With DFT-PBEsol, we obtain for YTa2Ru3 (space group P4/mmm) an average DOS within approximately ±0.2 eV of the Fermi level of 0.737 states/eV per atom, a Hill shear modulus of 76.65 GPa, a polycrystalline Young's modulus (Hill) of 201.2 GPa, an elastic stiffness c11 of 347.3 GPa, an elastic stiffness c12 of 111.1 GPa and an elastic stiffness c13 of 116.2 GPa. Calculations on orthorhombic Mg2SiO4 (dimagnesium silicate) (space group Cmc21) ((001) plane strained biaxially by +2.4%) with DFT-PBEsol yield an E_strained − E_unstrained of 10.56 meV atom⁻¹ and an average in-plane stress (σxx + σyy)/2 (tensile > 0) of 7.567 GPa.